Calculated properties

wurtzite GaN (space group P63mc), P on N's site next to a vacancy of N, charge 0, spin 1/2, about Cs symmetry, nucleus: Ga with 3 N at 1.94 to 1.99 Å, with the most spin, mean of 2 alike
functional: DD-PBE0 on HSE06 geometries
remark: the isotropic part lacks core polarization
isotropic hf interaction constant a of ⁶⁹Ga: 741 MHz
axial hyperfine coupling constant b of ⁶⁹Ga (with A∥ = a + 2b): 35.6 MHz